a-InGaZnO4 obtained at a quenching rate of 270 K ps⁻¹, O atom (bonded to 3 In and 1 Ga; 2.60 Å from the defect) at interstitial H (charge -1; as H on metal; nearest metals Ga at 1.7 Å, Ga at 1.8 Å, Ga at 2.5 Å, In at 2.8 Å and Ga at 3.2 Å)
functional: r²SCAN
remark: such values missed their lab check; a learned potential made the glass; usually not the lowest form at this charge; includes a lasting rearrangement of the glass
¹⁷O NMR quadrupolar coupling parameter C_Q: -2.52 MHz
electric field gradient asymmetry parameter: 0.81

gas-phase dissociation WCl5(OEt) → WCl5 + OEt
functional: ωB97M-V//ωB97X-D3(BJ)
remark: not checked against measurements; a structure keeps a stray imaginary mode
bond strength (BDE, 0 K): 2.59 eV

CO adsorbed on Ru(10-11)
functional: detailed balance with unit sticking on rev-vdW-DF2
remark: this method missed its lab check on binding energies
log10(kd/s⁻¹) for desorption at 200 °C: -6.9
log10(kd/s⁻¹) for desorption at 300 °C: -2.9
log10(kd/s⁻¹) for desorption at 400 °C: -0.2

initially bare monoclinic HfO2(-111), after adsorbing 10.7 HCl per nm², 1.31 nm² cell
functional: r2SCAN+rVV10
remark: a rebuilt layer, which a real surface needn't reach
average Bader atomic charge before the modification, for lifted surface O bonded to 3 of the added H: -1.25 e
mean Bader charge on the modified surface, lifted O bonded to 3 added H: -1.20 e